| Compound | Case | Theory | Remark | Result |
|---|---|---|---|---|
| bare tetragonal W2N(001), of the β-Mo2N type | ordered monolayer of the amine C18H39N (R-NH2 → RNH2*, R = octadecyl) | optB88-vdW on rev-vdW-DF2 geometries | this kind of calculation missed its lab check | molecular surface concentration (3.64 or 5.46, whichever has the lower energy per molecule) 3.64 molecules/nm² |
| clean rutile GeO2 (110) surface | ordered monolayer of the thiol C8H18S (R-SH → RS* + H*, R = octyl, H* on a surface anion) | BEEF-vdW on rev-vdW-DF2 geometries | this kind of calculation missed its lab check; sensitive to the slab's thickness; at one density or more, not every molecule is bonded to the surface; at one density or more, protons moved, so the layer isn't quite the equation's product | SAM packing density with the lowest energy per adsorbate (2.8 vs 3.74 vs 4.2) 2.80 molecules/nm² |
| bare TiC(100) surface | ordered monolayer of the carboxylic acid C7H6O2 (R-COOH → RCOO* + ½ H2, R = phenyl) | BEEF-vdW on rev-vdW-DF2 geometries | this kind of calculation missed its lab check | SAM packing density with the lowest energy per adsorbate (3.06 vs 3.57 vs 4.29) 4.29 molecules/nm² |
| clean (101) facet of anatase-phase TiO2 | ordered monolayer of the carboxylic acid C8H8O2 (R-COOH → RCOO* + H*, R = benzyl, H* on a surface anion) | rev-vdW-DF2 | this kind of calculation missed its lab check | SAM packing density with the lowest energy per adsorbate (2.58 vs 3.45 vs 5.17) 2.58 molecules/nm² |
| clean Ti(0001) | ordered monolayer of the carboxylic acid C5H10O2 (R-COOH → RCOO* + ½ H2, R = butyl) | r2SCAN+rVV10 on rev-vdW-DF2 geometries | this kind of calculation missed its lab check; r2SCAN+rVV10's magnetism here may be an artefact; at one density or more, a carboxylate has bent over, and binds through its carbon too; at one density or more, without spin, though the layer may be magnetic | SAM packing density with the lowest energy per adsorbate (3.85 vs 4.49 vs 5.39) 3.85 molecules/nm² |
| bare Ni(111) | ordered monolayer of the phosphonic acid C11H25O4P (R-PO(OH)2 → RPO3H* + ½ H2, R = 11-hydroxyundecyl) | r2SCAN+rVV10 on rev-vdW-DF2 geometries | this kind of calculation missed its lab check | SAM packing density with the lowest energy per adsorbate (3.21 vs 3.85 vs 4.81) 3.85 molecules/nm² |
| clean hexagonal La2O3(0001) slab | ordered monolayer of the carboxylic acid C11H5F17O2 (R-COOH → RCOO* + H*, R = 1H,1H,2H,2H-perfluorodecyl, H* on a surface anion) | r2SCAN+rVV10 on rev-vdW-DF2 geometries | this kind of calculation missed its lab check; at one density or more, includes a rearrangement of the surface | SAM packing density with the lowest energy per adsorbate (2.49 vs 2.99 vs 3.74) 3.74 molecules/nm² |
| bare MgO(100) | ordered monolayer of the sulfonic acid C8H18O3S (R-SO3H → RSO3* + H*, R = octyl, H* on a surface anion) | r2SCAN+rVV10 on rev-vdW-DF2 geometries | this kind of calculation missed its lab check | SAM packing density with the lowest energy per adsorbate (3.25 vs 3.79 vs 4.55) 3.25 molecules/nm² |